Computed values

r²SCAN predicts that Al6Be2O11 (P-1, No. 2) has a net moment of 0.00 μB/atom.
r²SCAN+U predicts that Ni7O8 (Fm-3m, No. 225) has a net moment of 0.00 μB/atom.
r²SCAN gives HfSi2N4 (R-3m) a net moment of 0.00 μB/atom.
r²SCAN gives IrY2O5 (Pnma, No. 62) (remark: the magnetic order is undecided) a net moment of 0.02 μB/atom.